Computed values

[Au(OH)₂]⁻ in aqueous solution, linearly coordinated, singlet spin state by ωB97M-V/SMD//B3LYP-D4 with no outer waters → Wiberg bond order of the Au–hydroxide bond 0.41